We ran r2SCAN on an O atom (bonded to 3 In and 1 Ga; 2.99 Å from the defect) at interstitial H (charge +1; as a hydroxyl; nearest metals Ga at 2.5 Å, In at 2.6 Å, In at 2.9 Å, Ga at 3.1 Å and Ga at 3.2 Å) in a-In-Ga-O (cation ratio In:Ga = 1:1) (remark: not checked against measurements; a learned potential made the glass; without the cell's charged background, about 0.2 eV higher per unit of positive charge; with the core hole its sign may differ) and found that its initial-state O 1s binding-energy shift (relative to its element's mean in the defect-free film) is 0.01 eV and its initial-state O 1s binding-energy shift (relative to the same atom without the defect) is 0.10 eV.
We ran r2SCAN on an O atom (bonded to 2 Ga and 1 Zn; to 2 Ga and 2 Zn without the defect; 2.47 Å from the defect) at an O vacancy (charge 0; the missing O was bonded to 1 Ga and 3 Zn; nearest metals Ga at 1.6 Å, Zn at 1.6 Å, Zn at 2.1 Å, Zn at 2.4 Å and Ga at 3.4 Å) in a-InGaZnO (In:Ga:Zn = 1:3:6) (remark: not checked against measurements; a learned potential made the glass; with the core hole its sign may differ) and found that its initial-state O 1s binding-energy shift (relative to its element's mean in the defect-free film) is -0.14 eV and its initial-state O 1s binding-energy shift (relative to the same atom without the defect) is -0.10 eV.
We ran r2SCAN on an O atom (bonded to 2 Ga and 1 Zn; 3.88 Å from the defect) at an O vacancy (charge +2; the missing O was bonded to 2 In and 1 Zn; nearest metals In at 1.7 Å, In at 2.4 Å, Zn at 2.8 Å, Ga at 3.1 Å and Zn at 3.5 Å) in a-InGaZnO (In:Ga:Zn = 2:1:2) (remark: not checked against measurements; a learned potential made the glass; without the cell's charged background, about 0.2 eV higher per unit of positive charge; with the core hole its sign may differ) and found that its initial-state O 1s binding-energy shift (relative to its element's mean in the defect-free film) is 0.40 eV and its initial-state O 1s binding-energy shift (relative to the same atom without the defect) is 0.23 eV.
We ran r2SCAN on an O atom (bonded to 1 In, 2 Ga and 1 Zn; to 1 In and 2 Ga without the defect; 1.97 Å from the defect) at an O vacancy with one H 3.9 Å away (charge -1; as H on metal; the missing O was bonded to 1 In and 2 Ga; the metals nearest to the vacant site are In at 1.4 Å, Ga at 1.7 Å, Zn at 2.2 Å, Ga at 2.8 Å and Zn at 3.6 Å) in a-InGaZnO (In:Ga:Zn = 1:2:1) (remark: not checked against measurements; a learned potential made the glass; metals trap two of the electrons, and in HSE06 such forms are almost never as stable as charge +1; without the cell's charged background, about 0.2 eV higher per unit of positive charge; with the core hole its sign may differ) and found that its initial-state O 1s binding-energy shift (relative to its element's mean in the defect-free film) is -0.11 eV and its initial-state O 1s binding-energy shift (relative to the same atom without the defect) is 0.41 eV.
We ran r2SCAN on an O atom (bonded to 4 In; 2.76 Å from the defect) at an O vacancy holding one H (charge -1; as H on metal; the missing O was bonded to 3 In; nearest metals In at 1.8 Å, In at 2.0 Å, In at 3.0 Å, In at 3.5 Å and Zn at 3.5 Å) in a-In-Zn-O (cation ratio In:Zn = 2:1) (remark: not checked against measurements; a learned potential made the glass; it may ionize in a larger cell; metals trap two of the electrons, and in HSE06 such forms are almost never as stable as charge +1; includes a lasting rearrangement of the glass; without the cell's charged background, about 0.2 eV higher per unit of positive charge; with the core hole its sign may differ) and found that its initial-state O 1s binding-energy shift (relative to its element's mean in the defect-free film) is 0.03 eV and its initial-state O 1s binding-energy shift (relative to the same atom without the defect) is 0.25 eV.
When an O atom (bonded to 1 In and 3 Zn; to 2 In and 3 Zn without the defect; 2.86 Å from the defect) at an O vacancy holding one H (charge -1; as H on metal; the missing O was bonded to 4 Zn; nearest metals Zn at 1.7 Å, Zn at 1.8 Å, Zn at 1.9 Å, Zn at 2.1 Å and Zn at 3.2 Å) in amorphous In-Zn oxide (In:Zn = 1:5) is calculated with r2SCAN (remark: not checked against measurements; a learned potential made the glass; it may ionize in a larger cell; metals trap two of the electrons, and in HSE06 such forms are almost never as stable as charge +1; without the cell's charged background, about 0.2 eV higher per unit of positive charge; with the core hole its sign may differ), the initial-state O 1s binding-energy shift (relative to its element's mean in the defect-free film) is -0.22 eV and the initial-state O 1s binding-energy shift (relative to the same atom without the defect) is -0.26 eV.
We ran r2SCAN on an O atom (bonded to 4 In; 2.44 Å from the defect) at interstitial H (charge -1; as H on metal; nearest metals In at 2.1 Å, In at 2.2 Å, In at 2.4 Å, In at 2.5 Å and In at 3.2 Å) in In₂O₃ (amorphous) (remark: not checked against measurements; a learned potential made the glass; usually not the lowest form at this charge; includes a lasting rearrangement of the glass; without the cell's charged background, about 0.2 eV higher per unit of positive charge; with the core hole its sign may differ) and found that its initial-state O 1s binding-energy shift (relative to its element's mean in the defect-free film) is -0.43 eV and its initial-state O 1s binding-energy shift (relative to the same atom without the defect) is -0.26 eV.
When an O atom (neighbours Ga at 1.86 Å (which has 4 O), Ga at 1.86 Å (4 O), Ga at 1.97 Å (4 O); 2.4 Å from the defect) at an O vacancy (charge 0; the missing O was bonded to 3 Ga; nearest metals Ga at 1.4 Å, Ga at 1.6 Å, Ga at 2.0 Å, Ga at 2.8 Å and Zn at 3.1 Å) in amorphous Ga-Zn oxide (Ga:Zn = 5:1) is calculated with r2SCAN (remark: not checked against measurements; a learned potential made the glass; with the core hole its sign may differ), the initial-state O 1s binding-energy shift (relative to its element's mean in the defect-free film) is 0.34 eV and the initial-state O 1s binding-energy shift (relative to the same atom without the defect) is 0.43 eV.
We ran r2SCAN on an O atom (bonded to 1 In and 3 Zn; 3.92 Å from the defect) at an O vacancy holding two H (charge +2; as one H on metal and a hydroxyl; the missing O was bonded to 3 In and 1 Zn; nearest metals Zn at 1.8 Å, In at 2.2 Å, In at 2.3 Å, In at 2.8 Å and In at 3.0 Å) in a-In-Zn-O (cation ratio In:Zn = 1:1) (remark: not checked against measurements; a learned potential made the glass; without the cell's charged background, about 0.2 eV higher per unit of positive charge; with the core hole its sign may differ) and found that its initial-state O 1s binding-energy shift (relative to its element's mean in the defect-free film) is -0.20 eV and its initial-state O 1s binding-energy shift (relative to the same atom without the defect) is 0.10 eV.
We ran r2SCAN on an O atom (of a hydroxyl; neighbours Ga at 1.84 Å (which has 4 O), Zn at 1.89 Å (4 O); H at 0.987 Å; 0.99 Å from the defect) at interstitial H (charge +1; as a hydroxyl; nearest metals Zn at 2.4 Å, Ga at 2.5 Å, Ga at 2.8 Å, Ga at 2.8 Å and Ga at 2.9 Å) in a-Ga-Zn-O (cation ratio Ga:Zn = 2:1) (remark: not checked against measurements; a learned potential made the glass; includes a lasting rearrangement of the glass; without the cell's charged background, about 0.2 eV higher per unit of positive charge; with the core hole its sign may differ) and found that its initial-state O 1s binding-energy shift (relative to its element's mean in the defect-free film) is 0.73 eV and its initial-state O 1s binding-energy shift (relative to the same atom without the defect) is 0.97 eV.
We ran r2SCAN on an O atom (bonded to 2 In and 1 Zn; 3.25 Å from the defect) at an O vacancy with one H 6.0 Å away (charge -1; as H on metal; the missing O was bonded to 1 In and 2 Ga; the metals nearest to the vacant site are In at 2.0 Å, Zn at 2.3 Å, Ga at 2.5 Å, Ga at 3.0 Å and In at 3.1 Å) in a-InGaZnO (In:Ga:Zn = 2:3:1) (remark: not checked against measurements; a learned potential made the glass; it may ionize in a larger cell; metals trap two of the electrons, and in HSE06 such forms are almost never as stable as charge +1; without the cell's charged background, about 0.2 eV higher per unit of positive charge; with the core hole its sign may differ) and found that its initial-state O 1s binding-energy shift (relative to its element's mean in the defect-free film) is -0.37 eV and its initial-state O 1s binding-energy shift (relative to the same atom without the defect) is -0.27 eV.
We ran r2SCAN on an O atom (bonded to 1 In, 1 Ga and 1 Zn; 3.42 Å from the defect) at an O vacancy (charge +2; the missing O was bonded to 1 In, 1 Ga and 1 Zn; nearest metals Ga at 2.0 Å, Zn at 2.3 Å, In at 2.8 Å, Ga at 3.1 Å and Zn at 3.1 Å) in amorphous In-Ga-Zn oxide (In:Ga:Zn = 1:4:1) (remark: not checked against measurements; a learned potential made the glass; includes a lasting rearrangement of the glass; without the cell's charged background, about 0.2 eV higher per unit of positive charge; with the core hole its sign may differ) and found that its initial-state O 1s binding-energy shift (relative to its element's mean in the defect-free film) is 0.32 eV and its initial-state O 1s binding-energy shift (relative to the same atom without the defect) is 0.34 eV.